Simulation summary

[DFT-PBEsol] ZrTi2Pt4Si4 (Imm2): bulk modulus = 200 GPa
[DFT-PBEsol] SrZn3 (Pmmn, No. 59): bulk modulus = 46 GPa